Simulation summary

## SrMg₃SnN₄ (I4₁/a)
r2SCAN meta-GGA results
electron effective mass m_n* (density of states): 0.23 m_0
electron effective density of states (Nc) at 300 K: 2.8e+18 cm^-3
energy of the next conduction band above the lowest one: 1.02 eV
valence-band hole effective mass: 2.6 m_0
density of states effective mass of holes: 8.5 m_0
effective density of states at the valence band edge at 300 K: 6.2e+20 cm^-3

## Sr4Bi3F17 (P1)
r2SCAN meta-GGA results
splitting of the top two valence bands: 0.01 eV

## Sc₄Rh₂Pt₃ (C2/m)
r2SCAN meta-GGA results
colour parameter L*: 75
CIELAB a*: 2
b* coordinate in CIELAB colour space: 7
colour coordinate C* (CIELAB): 7

## Cs₂ScInBr₆ (R3̄)
r²SCAN+rVV10 results
m_e*: 3.00 m_0

## Pd₂In (C2/m)
r2SCAN meta-GGA results
average net Bader charge per Pd atom: -0.37 e
average net Bader charge per In atom: 0.75 e

## MgPtIrO₆ (P3̄1c)
r2SCAN meta-GGA results
net magnetization: 0.00 μ_B/atom

## CoIn₂IO₈ (Cmmm)
r²SCAN shifted to the HSE06 gap results
zero-frequency electronic refractive index: 2.10
high-frequency dielectric constant: 4.40
refractive index n (λ = 589 nm): 2.19
long-wavelength Δn: 0.316
birefringence at 589 nm: 0.410
Abbe number V_d: 14

## C4H6AgN3O5 (Pnma)
r²SCAN+rVV10 results
electron effective mass m_n* (density of states): 5.9 m_0
electron effective density of states (Nc) at 300 K: 3.6e+20 cm^-3
energy of the next conduction band above the lowest one: 0.00 eV
valence-band hole effective mass: 8.9 m_0
density of states effective mass of holes: 15 m_0
effective density of states at the valence band edge at 300 K: 1.5e+21 cm^-3

## TlCo₂CrCl₈ (R3̄)
r²SCAN+U+rVV10 results
calculated bandgap energy: 1.98 eV

## tantalum dioxide (TaO₂) (Pbca)
r2SCAN meta-GGA results
unscreened plasma frequency: 0.45 eV
v_F,rms: 1.61 ×10⁵ m/s
resistivity–mean free path product (ρλ): 473 ×10⁻¹⁶ Ω m²
smallest principal plasma frequency: 0.33 eV
plasma frequency along the direction where it is highest: 0.57 eV
resistivity × MFP along the best axis: 299 ×10⁻¹⁶ Ω m²

## FrMgFeF6 (Imma)
r²SCAN+U results
average net Bader charge per Fr atom: 0.96 e
average net Bader charge per Mg atom: 1.80 e
average net Bader charge per Fe atom: 2.15 e
average net Bader charge per F atom: -0.82 e

## Sr₂Ni₃ZnGe₄ (P4̄m2)
r2SCAN meta-GGA results
C11: 161 GPa
C12: 39.8 GPa
C13: 67.0 GPa
C33: 141 GPa
C44: 57.6 GPa
C66: 33.1 GPa

## SnBiAs₂ (R3m)
r²SCAN+rVV10 results
cell volume per atom: 26.7 Å3/atom

## HfVCl₆ (P3̄1c)
r²SCAN+U+rVV10 results
formation energy from the elements: -1.93 eV per atom

## Sr2SeBr2 (R-3m)
r²SCAN+rVV10 results
electron effective mass m_n* (density of states): 2.0 m_0
electron effective density of states (Nc) at 300 K: 6.9e+19 cm^-3
energy of the next conduction band above the lowest one: 1.44 eV
valence-band hole effective mass: 2.0 m_0
density of states effective mass of holes: 3.8 m_0
effective density of states at the valence band edge at 300 K: 1.9e+20 cm^-3

## KNa₂LiRh₂O₆ (C2/m)
r2SCAN meta-GGA results
net magnetization: 0.00 μ_B/atom

## Bi2SnF8 (C2/m)
r2SCAN meta-GGA results
6s orbital population per Bi atom (occupied states): 1.9
bismuth 6s band centre (filled states only, valence band top at zero): -7.40 eV
6p orbital population per Bi atom (occupied states): 0.9
bismuth 6p band centre (filled states only, valence band top at zero): -4.37 eV
5s orbital population per Sn atom (occupied states): 1.9
tin 5s band centre (filled states only, valence band top at zero): -3.01 eV

## Nb₇W (I4/mmm)
r2SCAN meta-GGA results
bulk resistivity times mean free path along the axis where the product is largest: 6.58 ×10⁻¹⁶ Ω m²

## Hf5Co4Ru (P4/mmm)
r2SCAN meta-GGA results
ruthenium site moment: 0.04 μB

## La₂Zn₇Sn (P4̄m2)
r2SCAN meta-GGA results
main component V_zz of the EFG tensor at La: 6.37 ×10²¹ V/m²
asymmetry parameter η of the La EFG tensor: 0.68
absolute value of the nuclear quadrupole coupling constant of lanthanum: 31.7 MHz
highest La NQR frequency: 6.47 MHz
main component V_zz of the EFG tensor at Sn: -12.0 ×10²¹ V/m²
asymmetry parameter η of the Sn EFG tensor: 0.00

## Li₂Ca₃MgSi₂N₆ (C2/m)
r2SCAN meta-GGA results
splitting of the top two valence bands: 0.16 eV

## Ca₄Rh (Cmce)
r²SCAN+rVV10 results
absorption cross section per particle volume (C_abs/V) for a small sphere immersed in water, 400 to 700 nm: 50 μm²/μm³
absorption cross section per particle volume (C_abs/V) for a small sphere immersed in water, 700 to 1350 nm: 7.2 μm²/μm³

## CsMgScI₆ (P312)
r²SCAN+rVV10 shifted to the HSE06 gap results
ordinary-ray index of refraction at a wavelength of 589 nm: 2.01
n (E ∥ c, λ = 589 nm): 1.96

## BaSrZnF₆ (P3̄1c)
HSE06 hybrid DFT results
calculated bandgap energy: 7.45 eV